DFT results

At the r2SCAN level, vanadium(IV) oxide(R) shows an average DOS within approximately ±0.2 eV of the Fermi level of 0.461 states/eV per atom, a spin polarization P close to the Fermi level of 100 % and a maximum local spin moment of 1.127 μB.